DFT results

[RPBE//rev-vdW-DF2] elementary step MoBr4* + H* ⟶ MoBr3* + HBr* on H-precovered Mo(110) at 10.7 H per nm², A = 1.12 nm² (remark: it may split as it lands; the barrier may be too high, as the path starts above the reactants' lowest state; no saddle, and the path may rise further): barrier along the proposed path, relative to the separately adsorbed reactants = 2.98 eV